First-principles data

crystal; symmetry; case; functional; formation energy [eV/atom]
MgAl; No. 187; -; r²SCAN; 0.07
Y4SiSe3; No. 166; -; PBEsol; -1.63
PdCrNbO6; No. 113; -; r²SCAN; -1.94
Y4AsTe3; No. 221; -; r²SCAN+rVV10; -1.59
ScZrPt2SnBi; No. 115; -; r²SCAN; -1.10
HfWC2; No. 166; -; r²SCAN; -0.51
Li4RhAu6Ge6; No. 229; -; PBEsol; -0.35
Cu2Ta4O11; C2/c; no spin; r²SCAN+U; -2.71